DFT results

We ran r2SCAN+rVV10 on PtSiSb2 [Pca21] (no spin) and found that its mass per unit volume is 8.87 g/cm^3, its cohesive energy per atom is 4.50 eV atom⁻¹ and its total density of states (TDOS) at EF is 0.049 per eV per atom.
When TlAuSe [Pmma] is calculated with DFT (r2SCAN), the mass per unit volume is 9.30 g/cm^3, the energy above the lowest-energy combination of other phases is 5 meV atom⁻¹ and the cohesive energy per atom is 2.99 eV atom⁻¹.
When Sr3AsN [Pnma] is calculated with DFT (r2SCAN), the mass per unit volume is 4.43 g/cm^3, the energy above the lowest-energy combination of other phases is -86 meV atom⁻¹ and the cohesive energy per atom is 3.71 eV atom⁻¹.
We ran r2SCAN+U on Cs2LiCu3F12 [R-3m] and found that its mass per unit volume is 4.43 g/cm^3 and its energy above the lowest-energy combination of other phases is -25 meV atom⁻¹.
We ran r2SCAN+rVV10 on Li2TlBi [Fm-3m] and found that its mass per unit volume is 7.92 g/cm^3, its energy above the lowest-energy combination of other phases is 10 meV atom⁻¹ and its cohesive energy per atom is 2.45 eV atom⁻¹.
We ran r2SCAN+rVV10 on AgBiHg4S3 [P-43m] and found that its mass per unit volume is 8.14 g/cm^3, its energy above the lowest-energy combination of other phases is 320 meV atom⁻¹, its cohesive energy per atom is 1.88 eV atom⁻¹ and its total density of states (TDOS) at EF is 0.15 per eV per atom.
When WFe [P63/mmc] is calculated with DFT (r2SCAN), the mass per unit volume is 14.54 g/cm^3, the energy above the lowest-energy combination of other phases is 235 meV atom⁻¹, the cohesive energy per atom is 6.08 eV atom⁻¹ and the total density of states (TDOS) at EF is 0.86 per eV per atom.
When TbInZrS5 [P21/c] is calculated with r2SCAN+rVV10, the mass per unit volume is 5.20 g/cm^3 and the energy above the lowest-energy combination of other phases is 78 meV atom⁻¹.
When Mo7B2 [Pmmn] is calculated with DFT (r2SCAN), the mass per unit volume is 9.64 g/cm^3, the energy above the lowest-energy combination of other phases is 9 meV atom⁻¹, the cohesive energy per atom is 5.98 eV atom⁻¹ and the total density of states (TDOS) at EF is 0.48 per eV per atom.
We ran DFT (r2SCAN) on Co3Si5 [P-4n2] and found that its mass per unit volume is 5.59 g/cm^3, its energy above the lowest-energy combination of other phases is 324 meV atom⁻¹, its cohesive energy per atom is 4.79 eV atom⁻¹ and its total density of states (TDOS) at EF is 0.55 per eV per atom.
When In2NbO5 [P63/mmc] is calculated with DFT (r2SCAN), the mass per unit volume is 5.67 g/cm^3, the energy above the lowest-energy combination of other phases is 288 meV atom⁻¹, the cohesive energy per atom is 5.16 eV atom⁻¹ and the total density of states (TDOS) at EF is 0.05 per eV per atom.
We ran DFT (r2SCAN) on post-titanite CaGe2O5 and found that its mass per unit volume is 5.06 g/cm^3, its energy above the lowest-energy combination of other phases is -17 meV atom⁻¹ and its cohesive energy per atom is 5.26 eV atom⁻¹. When CaGe2O5 (phase not stated) is measured, the density is 4.86 g/cm³.
When C14 HfFe2 is calculated with DFT (r2SCAN), the mass per unit volume is 11.06 g/cm^3, the energy above the lowest-energy combination of other phases is 12 meV atom⁻¹, the cohesive energy per atom is 5.47 eV atom⁻¹ and the total density of states (TDOS) at EF is 0.52 per eV per atom.
When FePdSnGeS4 [P-1] is calculated with r2SCAN+rVV10, the mass per unit volume is 4.94 g/cm^3, the energy above the lowest-energy combination of other phases is 249 meV atom⁻¹, the cohesive energy per atom is 3.94 eV atom⁻¹ and the total density of states (TDOS) at EF is 0.23 per eV per atom.
We ran DFT (r2SCAN) on CaSn(CO3)2 [P21/c] and found that its mass per unit volume is 3.40 g/cm^3, its energy above the lowest-energy combination of other phases is 65 meV atom⁻¹ and its cohesive energy per atom is 5.68 eV atom⁻¹.
We ran DFT (r2SCAN) on Ga2NbO5 [Pna21] and found that its mass per unit volume is 5.50 g/cm^3, its energy above the lowest-energy combination of other phases is 26 meV atom⁻¹ and its cohesive energy per atom is 5.63 eV atom⁻¹.
We ran DFT (r2SCAN) on YCrMoN4 [Pnma] and found that its mass per unit volume is 5.28 g/cm^3, its energy above the lowest-energy combination of other phases is 43 meV atom⁻¹ and its cohesive energy per atom is 5.63 eV atom⁻¹.
We ran r2SCAN+U on fluorite-type CoF2 and found that its mass per unit volume is 5.21 g/cm^3 and its energy above the lowest-energy combination of other phases is 36 meV atom⁻¹. Experimentally, CoF2 (P42/mnm) has a density of 4.46 g/cm³ (298 K).
We ran DFT (r2SCAN) on Cr2Zn [Cmme] and found that its mass per unit volume is 6.94 g/cm^3, its cohesive energy per atom is 2.78 eV atom⁻¹ and its total density of states (TDOS) at EF is 0.209 per eV per atom.
We ran r2SCAN+rVV10 on Cu3Cr2F17 [C2/m] and found that its mass per unit volume is 4.06 g/cm^3, its energy above the lowest-energy combination of other phases is 38 meV atom⁻¹ and its cohesive energy per atom is 3.73 eV atom⁻¹.
We ran r2SCAN+U on CeMnCl6 [P42nm] and found that its mass per unit volume is 3.04 g/cm^3 and its energy above the lowest-energy combination of other phases is 32 meV atom⁻¹.
We ran DFT (r2SCAN) on Au5B3O12 [Pccm] (no spin) and found that its mass per unit volume is 8.30 g/cm^3, its cohesive energy per atom is 4.44 eV atom⁻¹ and its total density of states (TDOS) at EF is 0.21 per eV per atom.
When LiYMo3O8 [P3m1] is calculated with r2SCAN+rVV10, the mass per unit volume is 5.72 g/cm^3, the energy above the lowest-energy combination of other phases is -23 meV atom⁻¹ and the cohesive energy per atom is 6.16 eV atom⁻¹. As measured, it has a density of 5.72 g/cm³ (powder).
When Cu7O6 [P2/m] is calculated with DFT (r2SCAN), the mass per unit volume is 6.31 g/cm^3 and the cohesive energy per atom is 4.08 eV atom⁻¹.
We ran r2SCAN+rVV10 on Cu4Bi2O [P-1] and found that its mass per unit volume is 9.29 g/cm^3, its energy above the lowest-energy combination of other phases is 69 meV atom⁻¹, its cohesive energy per atom is 3.75 eV atom⁻¹ and its total density of states (TDOS) at EF is 0.21 per eV per atom.
When MgTaSbO6 [P42nm] is calculated with r2SCAN+rVV10, the mass per unit volume is 6.92 g/cm^3, the energy above the lowest-energy combination of other phases is 16 meV atom⁻¹ and the cohesive energy per atom is 5.93 eV atom⁻¹.
When Ta3Ni2Ga [C2/m] is calculated with DFT (r2SCAN), the mass per unit volume is 13.88 g/cm^3, the energy above the lowest-energy combination of other phases is 5 meV atom⁻¹, the cohesive energy per atom is 6.33 eV atom⁻¹ and the total density of states (TDOS) at EF is 0.68 per eV per atom.
We ran DFT (r2SCAN) on Ni5B3 [P-1] and found that its mass per unit volume is 8.04 g/cm^3, its energy above the lowest-energy combination of other phases is 2 meV atom⁻¹, its cohesive energy per atom is 5.51 eV atom⁻¹ and its total density of states (TDOS) at EF is 0.45 per eV per atom.
We ran r2SCAN+U on Na9Fe4VMo5O28 [R3m] and found that its mass per unit volume is 3.78 g/cm^3 and its energy above the lowest-energy combination of other phases is 35 meV atom⁻¹.
When Cu2MoO3 [Pm] is calculated with DFT (r2SCAN), the mass per unit volume is 5.70 g/cm^3, the energy above the lowest-energy combination of other phases is 48 meV atom⁻¹, the cohesive energy per atom is 4.99 eV atom⁻¹ and the total density of states (TDOS) at EF is 0.15 per eV per atom.
When MoReOs6 [P-6m2] is calculated with DFT (r2SCAN), the mass per unit volume is 20.73 g/cm^3, the energy above the lowest-energy combination of other phases is -3 meV atom⁻¹, the cohesive energy per atom is 7.81 eV atom⁻¹ and the total density of states (TDOS) at EF is 0.65 per eV per atom.
When ZrNiCu2 [I4/mmm] is calculated with DFT (r2SCAN), the mass per unit volume is 8.32 g/cm^3, the energy above the lowest-energy combination of other phases is 114 meV atom⁻¹, the cohesive energy per atom is 4.70 eV atom⁻¹ and the total density of states (TDOS) at EF is 0.59 per eV per atom.